First-principles data

Compound  Symmetry  Method  Result
Sr2Cu6P3  P-62m  DFT-r2SCAN  Sr 4d contribution to N(E_F) in states per eV per Sr atom 0.20; Cu 3d contribution to N(E_F) in states per eV per Cu atom 0.080; P 3p contribution to N(E_F) in states per eV per P atom 0.19
tetragonal Cs2 O2 Pt1  I4/mmm, tetragonal  r²SCAN+rVV10  average electron effective mass 44.00 m_e
monoclinic Mg1 S3 Si1  P2_1/m, monoclinic  r²SCAN+rVV10  electric field gradient V_zz at Mg 1.90 ×10²¹ V/m²; EFG asymmetry parameter η at the Mg site 0.19; Mg NQCC (absolute value) 9.13 MHz; highest Mg NQR frequency 2.72 MHz; electric field gradient V_zz at Si -3.16 ×10²¹ V/m²; EFG asymmetry parameter η at the Si site 0.12
monoclinic At1 Cs2 O6 Rb3  C2/m, monoclinic  DFT-r2SCAN  electric field gradient V_zz at Cs -15.6 ×10²¹ V/m²; EFG asymmetry parameter η at the Cs site 0.72; Cs NQCC (absolute value) 1.29 MHz; highest Cs NQR frequency 0.261 MHz; electric field gradient V_zz at At -0.64 ×10²¹ V/m²; EFG asymmetry parameter η at the At site 0.03